First-principles data

Crystal	System	Theory	Remark	Result
Al–Ga co-doped polar o-phase Hf0.5Zr0.5O2 (Pca2_1) with Al on 6.25% and Ga on 6.25% of cation sites, compensated by vacancies on 3.12% of O sites	zero stress, single Hf14Zr14Al2Ga2O62 SQS, single domain, axis 1 ∥ long axis, axis 3 ∥ P (fluorite reference)	r2SCAN+rVV10	not checked against measurements; the polar phase is strongly distorted	piezoelectric strain coefficient d33 -2.3 pm/V; piezoelectric strain coefficient d31 -2.5 pm/V; piezoelectric strain coefficient d32 -2.3 pm/V; piezoelectric strain coefficient d15 -2.9 pm/V; piezoelectric strain coefficient d24 10.7 pm/V; effective piezoelectric coefficient d33,f of a clamped film along c -3.76 pm/V
polar orthorhombic (Pca21) HfO2 with V on 6.25% of the cation sites and N on 3.12% of the anion sites	stress-free, one quasi-random Hf30V2O62N2 cell, single domain, axis 1 the long one and 3 along the polarization as counted from fluorite	DFT-r2SCAN	not checked against measurements	piezoelectric strain coefficient d33 -1.4 pm/V; piezoelectric strain coefficient d31 -8.6 pm/V; piezoelectric strain coefficient d32 -1.8 pm/V; piezoelectric strain coefficient d15 -7.3 pm/V; piezoelectric strain coefficient d24 6.7 pm/V; effective piezoelectric coefficient d33,f of a clamped film along c -3.83 pm/V
Mg-Sn co-doped wurtzite AlN with 12.5% Mg and 12.5% Sn on the cation sites	fully relaxed, single Al36Mg6Sn6N48 SQS, single domain	r2SCAN+rVV10	this method missed its lab check	piezoelectric strain coefficient d33 7.0 pm/V; piezoelectric strain coefficient d31 -2.9 pm/V; piezoelectric strain coefficient d15 -3.5 pm/V; effective piezoelectric coefficient d33,f of a clamped film along c 5.14 pm/V
wurtzite AlN with Zn on 12.5% of the cation sites and compensating vacancies on 4.17% of the N sites	fully relaxed, single Al42Zn6N46 SQS, single domain	DFT (LDA)	the same calculation in r2SCAN+rVV10 missed its lab check	piezoelectric strain coefficient d33 6.7 pm/V; piezoelectric strain coefficient d31 -2.8 pm/V; piezoelectric strain coefficient d15 -3.8 pm/V; effective piezoelectric coefficient d33,f of a clamped film along c 4.85 pm/V
wurtzite Zn0.67Mg0.33O with uncompensated vacancies on 2.08% of the O sites	stress-free, one quasi-random Zn32Mg16O47 cell, single domain	r2SCAN+rVV10	this method missed its lab check	piezoelectric strain coefficient d33 14.7 pm/V; piezoelectric strain coefficient d31 -6.8 pm/V; piezoelectric strain coefficient d15 -10.4 pm/V; effective piezoelectric coefficient d33,f of a clamped film along c 7.33 pm/V
Mg-Zr co-doped wurtzite AlN with 25% Mg and 25% Zr on the cation sites	fully relaxed, single Al24Mg12Zr12N48 SQS, single domain	DFT-PBEsol	the same calculation in r2SCAN+rVV10 missed its lab check	piezoelectric strain coefficient d33 65.0 pm/V; piezoelectric strain coefficient d31 -22.8 pm/V; piezoelectric strain coefficient d15 -2.9 pm/V; effective piezoelectric coefficient d33,f of a clamped film along c 24.65 pm/V
wurtzite ZnO with 4.17% Be on the cation sublattice	fully relaxed, single Zn46Be2O48 SQS, single domain	r2SCAN+rVV10	this method missed its lab check	piezoelectric strain coefficient d33 11.7 pm/V; piezoelectric strain coefficient d31 -5.9 pm/V; piezoelectric strain coefficient d15 -13.5 pm/V; effective piezoelectric coefficient d33,f of a clamped film along c 5.67 pm/V
magnesium-doped wurtzite ZnO, 50% of cation sites, column-ordered along the c direction	unstrained single-domain Zn24Mg24O48 supercell	DFT-HSE06	the same calculation in r2SCAN+rVV10 missed its lab check	piezoelectric strain coefficient d33 13.8 pm/V; piezoelectric strain coefficient d31 -6.1 pm/V; piezoelectric strain coefficient d15 -8.5 pm/V; effective piezoelectric coefficient d33,f of a clamped film along c 7.40 pm/V
Ca-Hf co-doped wurtzite Al0.67Sc0.33N with 8.33% Ca and 8.33% Hf on the cation sites	fully relaxed, single Al24Sc16Hf4Ca4N48 SQS, single domain	DFT-r2SCAN	the same calculation in r2SCAN+rVV10 missed its lab check; uncertain, as one strain is very soft; functionals disagree widely	piezoelectric strain coefficient d33 46.9 pm/V
La–Ga co-doped polar o-phase Hf0.5Zr0.5O2 (Pca2_1) with La on 6.25% and Ga on 6.25% of cation sites, compensated by vacancies on 3.12% of O sites	zero stress, single Hf14Zr14La2Ga2O62 SQS, single domain, axis 1 ∥ long axis, axis 3 ∥ P (fluorite reference)	r2SCAN+rVV10	not checked against measurements	piezoelectric strain coefficient d33 -2.6 pm/V; piezoelectric strain coefficient d31 -1.3 pm/V; piezoelectric strain coefficient d32 -2.9 pm/V; piezoelectric strain coefficient d15 -1.9 pm/V; piezoelectric strain coefficient d24 5.4 pm/V; effective piezoelectric coefficient d33,f of a clamped film along c -4.05 pm/V
Li-Hf co-doped wurtzite GaN with 12.5% Li and 25% Hf on the cation sites	fully relaxed, single Ga30Hf12Li6N48 SQS, single domain	DFT (LDA)	the same calculation in r2SCAN+rVV10 missed its lab check	piezoelectric strain coefficient d33 30.6 pm/V; piezoelectric strain coefficient d31 -10.4 pm/V; piezoelectric strain coefficient d15 -2.9 pm/V; effective piezoelectric coefficient d33,f of a clamped film along c 17.05 pm/V
polar orthorhombic (Pca21) HfO2 with Al on 12.5% of the cation sites and F on 6.25% of the anion sites	stress-free, one quasi-random Hf28Al4O60F4 cell, single domain, axis 1 the long one and 3 along the polarization as counted from fluorite	DFT (LDA)	not checked against measurements; a more distorted form of the stress-free polar phase is lower; uncertain, as one strain is very soft	piezoelectric strain coefficient d33 -1.4 pm/V; piezoelectric strain coefficient d31 -5.8 pm/V; piezoelectric strain coefficient d32 -2.1 pm/V; piezoelectric strain coefficient d15 -5.6 pm/V; piezoelectric strain coefficient d24 6.0 pm/V